Computed values

Formula; Space group; System; Functional; Remark; Result
NiSi2Sr; R-3m, rhombohedral; -; GGA-PBEsol; without LO-TO splitting; highest Γ-point phonon frequency 327 1/cm
A15 Cr3Si; -; -; PBEsol+DMFT; -; "maximum PM-phase persistent d-shell moment 0.165 μB; largest instantaneous d-shell magnetic moment 1.920 μB"
Ag3Ca5; Fmmm, orthorhombic; neutral interstitial silver, 32-atom cell; r²SCAN+D3(BJ); -; density of states N(E) averaged over approximately E_F ± 0.4 eV 0.628 states/eV per atom
AsGeLa2Ni2; P-6m2, hexagonal; neutral germanium-on-arsenic antisite, 24-atom cell; HSE; -; density of states N(E) averaged over approximately E_F ± 0.4 eV 0.481 states/eV per atom
CuPd6Zn2; Fmmm, orthorhombic; neutral interstitial hydrogen atom, 27-atom cell, from the pure elements; GGA-PBEsol; -; formation enthalpy -0.36 eV
CaCdPd; Pnma, orthorhombic; neutral calcium vacancy, 24-atom cell, from the pure elements; GGA-PBEsol; -; formation enthalpy 2.85 eV
NScSnTi; P63mc, hexagonal; -; GGA-PBEsol; -; density of states N(E) averaged over approximately E_F ± 0.4 eV 0.501 states/eV per atom
PtCu6; R-3m; (10-11) surface, 3.5 Å film; r²SCAN+D3(BJ); -; surface energy 2.11 J/m²
HgMgTe2; R3m, rhombohedral; (11-20) facet, 9.2 Å film; WC; doubtful: it includes the strain energy of another functional's geometry; surface energy 0.29 J/m²
Ti3VFe4; P4/mmm; Mo substituting for Fe (8-fold site), 1 in 16; PBEsol+DMFT; -; "maximum PM-phase persistent d-shell moment 0.511 μB; largest instantaneous d-shell magnetic moment 1.904 μB"
HfZrS2Se2; C2/m; sheet, 5 layers; rev-vdW-DF2; -; ionization energy 6.05 eV
AlCoCu; F-43m, cubic; -; rMS-RPBEl; -; density of states N(E) averaged over approximately E_F ± 0.4 eV 1.059 states/eV per atom
Ir8Mo; -; film, in (100) orientation,, about 8 Å thick ({110} on the underlying cubic axes), with Co for the outermost Ir; GGA-PBEsol; -; magnetization M 0.65 μB per atom
BaSr2Zn; P4/mmm; (110) surface, 5.6 Å film; optB88-vdW; doubtful; density of states N(E) averaged over approximately E_F ± 0.2 eV 0.776 states/eV per atom
Al8Mn4Sc; C2/m, monoclinic; thallium dopant on an aluminum site (12-fold site), 1 in 16; r²SCAN+SOC; -; substitution energy 2.31 eV
Mg2Cd2S3Te; P3m1; Sb substituting for Te, 1 in 4; r²SCAN+rVV10; doubtful: the moment doesn't fit the electron count, so bands are partly filled on this k-mesh; calculated energy gap between occupied and unoccupied states 0.000 eV
CoIn5; I4/mcm, tetragonal; (100) facet, 3.5 Å film; HSE; doubtful: it includes the strain energy of another functional's geometry; surface energy 0.52 J/m²
CaCu2Sb2O4Se2; P-1; -; r²SCAN; -; density of states N(E) averaged over approximately E_F ± 0.4 eV 0.343 states/eV per atom
PdAg2GaF6; P-1; neutral Pd-on-Ag antisite, 30-atom cell; r²SCAN; -; "average outward displacement of the defect's nearest neighbors -0.056 angstrom; max. displacement of host atoms 0.339 angstrom"
La2Lu3O9Y; P3m1, trigonal; neutral yttrium vacancy, 60-atom cell; GGA-PBEsol; -; "calculated maximum bandgap in the neighbourhood of the Fermi energy 3.950 eV; calculated energy gap between occupied and unoccupied states 0.000 eV"
As4Ga5P; Imm2, orthorhombic; -; LDA; doubtful: it includes the strain energy of another functional's geometry; E_f -0.32 eV per atom
W2ReS5Se; Cm; sheet, 2 layers; LDA (VWN); -; calculated E_gap 0.00 eV
Sc8AgGa2; C2/m; neutral Sc vacancy (13-fold site), 33-atom cell; r²SCAN; doubtful: a label or description may not fit the structure that was computed; density of states N(E) averaged over approximately E_F ± 0.4 eV 1.119 states/eV per atom
ZrCoBC; P4/nmm; (100) surface, 6.7 Å film; vdW-DF3-opt1; -; WF 4.53 eV
GeO8Si2Sn; P2, monoclinic; neutral silicon vacancy (site 2 of 2), 24-atom cell, from the pure elements; HSE; -; formation enthalpy 14.73 eV
La6PSb5; C2/m, monoclinic; -; MACE-MPA-0 (machine-learned potential); -; V/N 33.9 Å³/atom
AlRu6Ti5; Immm, orthorhombic; neutral interstitial carbon atom, 24-atom cell; HISS; doubtful: the average over energy may be far from the value at the Fermi level itself, and can even change the other way; density of states N(E) averaged over approximately E_F ± 0.4 eV 0.179 states/eV per atom
VRh3; Pm-3m; (311) surface, 6.8 Å film; HSE; -; calculated E_gap 0.00 eV
B2Cr5Ge; I4/mcm, tetragonal; neutral germanium-on-boron antisite, 32-atom cell; r²SCAN+rVV10; -; density of states N(E) averaged over approximately E_F ± 0.4 eV 0.907 states/eV per atom
Sn2SrZn2; P21/m, monoclinic; (100) facet, 14.0 Å film; r²SCAN+rVV10; -; surface energy 0.78 J/m²
Co3NiPt3; R3m, rhombohedral; palladium dopant on a platinum site (next to 3 Ni and 9 Pt), 16.7% Pd; GGA-PBEsol; -; "lattice parameter a 2.645 angstrom; lattice constant c 44.07 angstrom; ⟨d⟩ from the doped site to its 12 NNs 2.681 angstrom; volume change per atom -0.406 %"
GeMnO5Y; P-1, triclinic; neutral manganese-on-germanium antisite, 32-atom cell, from the pure elements; GGA-PBEsol; -; formation enthalpy 0.81 eV